Compound & System & Method & Remark & Soft-mode frequency along a [cm-1] & Soft-mode frequency along b [cm-1] & Soft-mode frequency along c [cm-1] & Soft-mode share of the ionic permittivity along a & Soft-mode share of the ionic permittivity along b & Soft-mode share of the ionic permittivity along c \\
\hline
rutile TiO2 with 1 Sc for Ti and 1 F for O in 8 formula units & lowest arrangement found, stress-free, space group Imm2, the ideal rutile cell's axes a ≤ b & r2SCAN+rVV10 & this method missed its lab check; undoped rutile TiO2 comes out much too soft & 98 & 98 & 135 & 0.16 & 0.16 & 0.19 \\
perovskite SrTiO3 with 1 C for Ti in 8 formula units & stress-free, space group P1, pseudocubic axes a ≤ b ≤ c & LDA & the same calculation in r2SCAN+rVV10 missed its lab check; the cell is polar, so this may be a frozen ferroelectric's response; omits the quantum motion that keeps real SrTiO3 non-polar & 151 & 107 & 109 & 0.16 & 0.12 & 0.13 \\
anatase-structured TiO$_2$ & I41/amd film, (001) orientation, biaxial strain of -3%, a ≤ b along the ideal anatase axes & PBEsol & the same calculation in r2SCAN+rVV10 missed its lab check; r2SCAN+rVV10 missed a lab check of how strain shifts anatase's soft mode & 263 & 263 & 322 & 0.55 & 0.55 & 1 \\
Hf-alloyed BaTiO$_3$ perovskite with 1 Hf on the Ti sublattice per 8 formula units & R3m phase, no external stress, a ≤ b ≤ c in pseudocubic notation & r2SCAN+rVV10 & this method missed its lab check; the cell is polar, so this may be a frozen ferroelectric's response & 172 & 172 & 172 & 0.18 & 0.18 & 0.18 \\
8-formula-unit SrHfO$_3$ perovskite supercell with 1 Y substituted for Hf and 1 F for O & most stable configuration found, fully relaxed, P1 symmetry, pseudocubic a ≤ b ≤ c & r2SCAN+rVV10 & this method missed its lab check & 128 & 206 & 137 & 0.16 & 0.09 & 0.13 \\
perovskite-type SrTiO$_3$ & (111) film, -3% epitaxial strain, C2/m structure, pseudocubic cell with a ≤ b ≤ c & r2SCAN+rVV10 & this method missed its lab check; r2SCAN+rVV10 missed a lab check of how strain shifts anatase's soft mode; omits the quantum motion that keeps real SrTiO3 non-polar & 95 & 95 & 95 & 0.57 & 0.51 & 0.51 \\
perovskite-type SrSnO$_3$ & -2% biaxial strain in the (110) film plane, Pnma symmetry, axes of the pseudocubic cell with a ≤ b & LDA & the same calculation in r2SCAN+rVV10 missed its lab check; r2SCAN+rVV10 missed a lab check of how strain shifts anatase's soft mode & 219 & 219 & 161 & 0.15 & 0.15 & 0.26 \\
TiO$_2$ in the rutile structure with Dy on 2 of the Ti sites and 1 O site left vacant in 12 formula units & space group P1, lowest-energy configuration sampled, fully relaxed at zero pressure, a ≤ b in the parent rutile frame & LDA & the same calculation in r2SCAN+rVV10 missed its lab check; the rutile cell is partly reconstructed; the rutile cell can't hold a distortion that may lower it; the cell is polar, so this may be a frozen ferroelectric's response; undoped rutile TiO2 comes out much too soft & 223 & 278 & 49 & 0.07 & 0.12 & 0.61 \\
rutile TiO2 with 2 Al for Ti and 1 O vacancy in 16 formula units & lowest arrangement found, (101) film at 0% biaxial strain, space group Cm, the ideal rutile cell's axes & PBEsol & the same calculation in r2SCAN+rVV10 missed its lab check; functionals give different space groups; for one orientation of the dopants; the cell is polar, so this may be a frozen ferroelectric's response; r2SCAN+rVV10 missed a lab check of how strain shifts anatase's soft mode; undoped rutile TiO2 comes out much too soft & 65 & 65 & 65 & 0.25 & 0.25 & 0.43 \\
Ruddlesden-Popper-type Ba$_3$Ti$_2$O$_7$ & (001)-oriented film under -2% biaxial strain, space group I4/mmm, axes of the ideal Ruddlesden-Popper cell with a ≤ b & LDA & the same calculation in r2SCAN+rVV10 missed its lab check; r2SCAN+rVV10 missed a lab check of how strain shifts anatase's soft mode & 160 & 160 & 142 & 0.49 & 0.49 & 0.19 \\
Ruddlesden-Popper-type Sr$_2$TiO$_4$ & (001) film clamped to the lattice of LaNiO3, space group I4/mmm, the ideal Ruddlesden-Popper cell's axes a ≤ b & PBEsol & the same calculation in r2SCAN+rVV10 missed its lab check; r2SCAN+rVV10 missed a lab check of how strain shifts anatase's soft mode & 164 & 164 & 210 & 0.46 & 0.46 & 0.36 \\
rutile TiO2 with 4 Al for Ti and 2 O vacancies in 16 formula units & lowest arrangement found, stress-free, space group C2/m, the ideal rutile cell's axes a ≤ b & LDA & the same calculation in r2SCAN+rVV10 missed its lab check; undoped rutile TiO2 comes out much too soft & 218 & 218 & 171 & 0.11 & 0.12 & 0.15 \\
anatase TiO2 with 1 In for Ti and 1 P for Ti in 8 formula units & lowest arrangement found, stress-free, space group Cm, the ideal anatase cell's axes a ≤ b & PBEsol & the same calculation in r2SCAN+rVV10 missed its lab check; the cell is polar, so this may be a frozen ferroelectric's response & 164 & 226 & 221 & 0.21 & 0.10 & 0.15 \\
Dy/F co-substituted rutile TiO$_2$ (1 Ti-site Dy and 1 O-site F per 8 f.u.) & minimum-energy configuration among those examined, no residual stress, sp. gr. Cm, rutile parent-cell axes (a ≤ b) & r2SCAN+rVV10 & this method missed its lab check; undoped rutile TiO2 comes out much too soft & 177 & 177 & 115 & 0.59 & 0.59 & 0.23 \\
rutile TiO$_2$ supercell (8 formula units) with 1 Al and 1 Ta substituting for Ti atoms & (001) epilayer, +2% biaxial strain, most stable atomic arrangement identified, sp. gr. Cm, ideal rutile crystal axes chosen so that a ≤ b & PBEsol & the same calculation in r2SCAN+rVV10 missed its lab check; the cell is polar, so this may be a frozen ferroelectric's response; r2SCAN+rVV10 missed a lab check of how strain shifts anatase's soft mode; undoped rutile TiO2 comes out much too soft & 22 & 22 & 104 & 0.65 & 0.65 & 0.12 \\
SrTiO$_3$ perovskite with 2 N on O sites and 1 oxygen vacancy per 4 f.u. & most stable configuration found, fully relaxed, P1 symmetry, pseudocubic a ≤ b ≤ c & PBEsol & the same calculation in r2SCAN+rVV10 missed its lab check; the cell is polar, so this may be a frozen ferroelectric's response; omits the quantum motion that keeps real SrTiO3 non-polar & 144 & 166 & 79 & 0.11 & 0.22 & 0.32 \\